formula	system	theory	remark	result
O-deficient, Ba-doped monoclinic HfO₂ (P21/c), 3.12% of cation sites holding Ba and 1.56% of O sites empty for charge neutrality	polar-phase (001) in-plane lattice, ε_∥ = 0%, this phase in its lowest-energy epitaxial orientation, single quasirandom Hf₃₁BaO₆₃ supercell	LDA	not checked against measurements	average clamped static dielectric constant 17.7; clamped static out-of-plane κ for the long axis along the film normal and the 2-fold axis in the film plane 15.0; average ion-clamped dielectric constant ε_∞ 5.00; lowest principal static κ at fixed strain 14.6; intermediate principal component of the static permittivity tensor (clamped) 19.1; maximum principal value of the clamped static dielectric tensor (constant strain) 19.4
tetragonal (P42/nmc) HfO2 with Al on 6.25% of the cation sites and F on 3.12% of the anion sites	stress-free, one quasi-random Hf30Al2O62F2 cell	LDA	the same calculation in r2SCAN+rVV10 missed its lab check; the cell is held, and may deform if free; functionals disagree widely	average clamped static dielectric constant 45.5; lowest principal static κ at fixed strain 19.3; intermediate principal component of the static permittivity tensor (clamped) 56.3; maximum principal value of the clamped static dielectric tensor (constant strain) 60.8
monoclinic (P21/c) ZrO2 with Ga on 6.25% of the cation sites and compensating vacancies on 1.56% of the O sites	clamped to the polar phase's (111) plane at +1% biaxial strain, in its own lowest orientation, one quasi-random Zr30Ga2O63 cell	r²SCAN	not checked against measurements	average clamped static dielectric constant 23.4; ε_⊥ at constant strain (long axis ≈55°, twofold axis ≈55° to the film normal, normal within the obtuse monoclinic angle) 24.5; average ion-clamped dielectric constant ε_∞ 4.97; lowest principal static κ at fixed strain 21.8; intermediate principal component of the static permittivity tensor (clamped) 22.3; maximum principal value of the clamped static dielectric tensor (constant strain) 26.1
polar orthorhombic (Pca21) ZrO2 with Sr on 3.12% of the cation sites and compensating vacancies on 1.56% of the O sites	(001) film at -3% biaxial strain, one quasi-random Zr31SrO63 cell	r²SCAN	not checked against measurements	average clamped static dielectric constant 23.6; through-thickness static dielectric constant at fixed strain 27.4; average ion-clamped dielectric constant ε_∞ 4.99; long-axis (a) static dielectric constant, strain-clamped 20.0; κ along b (static, fixed strain) 23.3; static dielectric constant along the polar c axis at fixed strain 27.4
polar orthorhombic Hf₀.₅Zr₀.₅O₂ doped with 6.25% Al (cation-site basis) with both compensating (1.56%) and uncompensated (3.12%) vacancies on the O sites	fully relaxed Hf₁₅Zr₁₅Al₂O₆₁ supercell, one special quasi-random structure	LDA	not checked against measurements	average clamped static dielectric constant 23.7; average ion-clamped dielectric constant ε_∞ 5.73; long-axis (a) static dielectric constant, strain-clamped 20.7; κ along b (static, fixed strain) 25.5; static dielectric constant along the polar c axis at fixed strain 25.0
polar Pca2₁ phase of HfO₂ with 6.25 cat.% Gd and F on 3.12% of anion sites	fully relaxed Hf₃₀Gd₂O₆₂F₂ supercell, one special quasi-random structure	r²SCAN	-	average clamped static dielectric constant 21.5; long-axis (a) static dielectric constant, strain-clamped 18.9; κ along b (static, fixed strain) 23.3; static dielectric constant along the polar c axis at fixed strain 22.4
tetragonal (P42/nmc) HfO2 with Y on 12.5% of the cation sites, Ce on 6.25% of the cation sites and compensating vacancies on 3.12% of the O sites	stress-free, one quasi-random Hf26Y4Ce2O62 cell	GGA-PBEsol	the same calculation in r2SCAN+rVV10 missed its lab check; the tetragonal cell is distorted, and is tetragonal only on average; linear only in small fields; functionals disagree widely	average clamped static dielectric constant 40.4; lowest principal static κ at fixed strain 23.8; intermediate principal component of the static permittivity tensor (clamped) 36.9; maximum principal value of the clamped static dielectric tensor (constant strain) 60.6
monoclinic (P21/c) HfO2	clamped to the polar phase's (101) plane at -3% biaxial strain, in its own lowest orientation	GGA-PBEsol	not checked against measurements; the monoclinic phase is strongly distorted	average clamped static dielectric constant 24.3; static permittivity normal to the film (at fixed strain, with its long axis at about 45° to the film's normal, its twofold axis in the film's plane and the normal within its acute angle) 20.1; average ion-clamped dielectric constant ε_∞ 4.95; lowest principal static κ at fixed strain 16.4; intermediate principal component of the static permittivity tensor (clamped) 21.0; maximum principal value of the clamped static dielectric tensor (constant strain) 35.5
monoclinic HfO₂, space group P21/c, with Gd on 6.25% and Nb on 6.25% of cation sites	fully relaxed Hf₂₈Gd₂Nb₂O₆₄ supercell, one special quasi-random structure	GGA-PBEsol	-	average clamped static dielectric constant 19.4; lowest principal static κ at fixed strain 15.7; intermediate principal component of the static permittivity tensor (clamped) 20.3; maximum principal value of the clamped static dielectric tensor (constant strain) 22.3
polar orthorhombic (Pca21) HfO2 with Dy on 12.5% of the cation sites and compensating vacancies on 3.12% of the O sites	stress-free, one quasi-random Hf28Dy4O62 cell	LDA	-	average clamped static dielectric constant 22.6; long-axis (a) static dielectric constant, strain-clamped 19.8; κ along b (static, fixed strain) 23.0; static dielectric constant along the polar c axis at fixed strain 25.1
Si-doped monoclinic HfO₂ (P21/c) with 6.25% of cation sites doped and uncompensated O vacancies on 3.12% of O sites	fully relaxed Hf₃₀Si₂O₆₂ supercell, one special quasi-random structure	HSE	not checked against measurements	average clamped static dielectric constant 16.7; average ion-clamped dielectric constant ε_∞ 4.36; lowest principal static κ at fixed strain 14.7; intermediate principal component of the static permittivity tensor (clamped) 16.7; maximum principal value of the clamped static dielectric tensor (constant strain) 18.8
TiO₂:Al,H (rutile, 1 Al_Ti + 1 H_i in 8 f.u.)	configuration: lowest energy found, geometry: stress-free, space group: P1, axes: ideal rutile with a ≤ b, single domain, 0 K, fixed strain	LDA	the same calculation in r2SCAN+rVV10 missed its lab check; undoped rutile TiO2 comes out much too soft	mean static relative permittivity 119; ε_s along a 101; static dielectric constant along b 133; static permittivity parallel to the c axis 123